DFT results

I4/mmm NbGa₃(112)/Pnma Pd₃B(010) interface / r²SCAN+rVV10 / work of separation: 3.22 J m-2 / smallest cross-interface atomic separation: 2.43 Å / ΔΦ (NbGa₃ relative to Pd₃B): -0.08 eV
Ir(001) bonded to Sr-terminated SrSnO₃(010) (orthorhombic perovskite structure) / r²SCAN+rVV10 / interfacial separation: 2.46 Å
I4̄ ZnIn₂Te₄(100)/C2/m As₂Te₃(201) heterojunction / r²SCAN+rVV10 with HSE06 band edges / valence band lineup (ZnIn₂Te₄ measured from As₂Te₃): -0.23 eV / conduction band lineup (ZnIn₂Te₄ measured from As₂Te₃): 0.55 eV
GaN/a-Ga₀.₆Ba₀.₄O₁.₃ interface / r²SCAN (remark: a learned potential made the glass) / gate dielectric density: 4.870 g/cm^3 / high-frequency dielectric constant of the insulator: 3.148